compound  space group  case  theory  remark  result
PbSiCl6  #149  +1.5% shear strain between [11-20] and [0001]  PBE+D3(BJ)  -  electron effective mass 1.32 m_0
Co3Sn2  R-3m  +3% biaxial strain in the (0001) plane  DFT-PBE  doubtful  volume per atom 16.3 Å³/atom
LiAgAu2Br8  #2  -  SevenNet-0+D3(BJ) (machine-learned potential)  -  lowest optical phonon frequency at Γ (imaginary shown as negative) 14.19 cm-1
lutetium chromite (LuCrO3)  #167  -  DFT-PBE  -  formation energy -2.77 eV atom⁻¹
rock-salt strontium telluride  -  -  DFT-PBEsol  without LO-TO splitting  highest phonon wavenumber at q = 0 (without LO–TO splitting) 120 cm-1
α-beryllium oxide  -  +1.6% uniaxial strain along [0001]  PET-OMAD-S+D3(BJ) (machine-learned potential)  -  strain energy per atom 2.546 meV per atom; stress along the uniaxial loading direction (positive for tension) 7.444 GPa
SrFeO2  P4/mmm  spins ferromagnetic  DFT-PBE  doubtful  formation energy -1.94 eV atom⁻¹
CoPd  #65  -1% uniaxial strain along [001]  DFT-PBEsol  -  lattice parameter along the a axis 5.264 angstrom; unit-cell parameter b 10.56 angstrom; unit cell dimension c 3.636 angstrom; ρ_calc 10.87 g cm⁻³; average nearest-neighbor distance ⟨dNN⟩ 2.520 angstrom; minimum distance from Co to its nearest neighbors 2.494 angstrom
Ta3Nb4WC4  #156  -  DFT-PBEsol  -  ρ_calc 11.71 g cm⁻³; average nearest-neighbor distance ⟨dNN⟩ 2.167 angstrom; lattice parameter along the a axis 3.097 angstrom; unit cell dimension c 19.56 angstrom; mean distance d_avg of the 3 nearest atoms from the W site 2.124 angstrom
Cd4SnS6  #9  -  PET-OMat-S+D3(BJ) (machine-learned potential)  -  G_Hill 17.97 GPa; isotropic Young's modulus in the Voigt–Reuss–Hill (VRH) scheme 46.41 GPa; ν_VRH 0.291; longitudinal wave velocity of the polycrystalline aggregate 3.600 km s⁻¹; transverse acoustic velocity vT in polycrystalline form 1.954 km s⁻¹; Debye temperature from elastic constants 223.8 K
ScGe2SbTe5  #156  +1.6% uniaxial strain along [1-100]  DFT (LDA)  -  calculated energy band gap 0.37 eV
FeCoNi  #156  +1.5% biaxial strain in the (0001) plane  DFT-r2SCAN  -  electronic DOS in a window of about ±0.2 eV centered on the Fermi energy 1.070 states/eV per atom; avg. Fermi velocity vF 2.797 10⁵ m/s; spin polarization near the Fermi level -74.07 %; largest local magnetic moment (spin contribution) 2.871 μB